* Sr₂InSbN₄ (C2/m): GGA-PBE theoretical density 6.508 g cm⁻³, average nearest-neighbor distance ⟨dNN⟩ 2.341 Å, lattice constant a 11.78 Å, cell length b 3.458 Å, c lattice constant 5.964 Å, conventional-cell β 100.7 °
* CdMgSSe (Pmm2): r²SCAN bulk modulus K 55 GPa
* TaNb5C6 (P-6): SCAN theoretical bandgap energy 0.00 eV
* InGaAl₄N₆ (P3m1), under an applied pressure of 10 GPa: GGA-PBEsol direction-averaged hole mass mh (harmonic mean) 0.789 m0
* CuAu-ordered AlInAs₂ (P4̄m2), +1.6% uniaxial strain parallel to [110]: GGA-PBEsol (remark: without LO-TO splitting) highest-frequency Γ mode without LO–TO splitting 341 1/cm
* Au₂HgSiTe₄ (I4̄2m): MACE-MPA-0+D3(BJ) (machine-learned potential) volume per atom 30.5 Å3/atom
* CdHgSSe (P3m1), +1.5% uniaxial strain along [11-20]: GGA-PBE lattice constant a 4.305 Å, c lattice constant 7.033 Å, theoretical density 6.169 g cm⁻³, average nearest-neighbor distance ⟨dNN⟩ 2.622 Å, d_min(Se–first shell) 2.684 Å, longest Se–neighbour distance in the first coordination sphere 2.704 Å
* SnSi₄Ge₅ (I4̄m2), -3.6% equibiaxial strain in (001): PET-OMat-S (machine-learned potential) minimum optical phonon frequency ω_min at the Γ point (imaginary modes negative) 51.22 1/cm
* NiSc₂SnO₆ (P6̄m2): MACE-MPA-0 (machine-learned potential) volume per atom 12.4 Å3/atom
* TiSi (Cmmm): GGA-PBE minimum optical phonon frequency ω_min at the Γ point (imaginary modes negative) 123.7 1/cm
* YInAlN₃ (Imm2): HSE06@PBE theoretical bandgap energy 2.25 eV
* NbWMo₂S₈ (Pmm2): GGA-PBEsol (remark: doubtful) density of electronic states g(E) within roughly 0.4 eV on either side of the Fermi level 0.238 states/eV per atom